DFT results

HSE06 hybrid DFT run on Al7As4Sb3 (#160), neutral Al vacancy defect (site 2 of 7), calculated in a cell of 42 atoms (remark: doubtful) finished: total spin magnetic moment of the cell = 0.500 μB, maximum local spin moment = 0.158 μB
PET-OMat-S (machine-learned potential) run on BaAg2SnSe4 (#23) finished: formation energy per atom = -0.74 eV/atom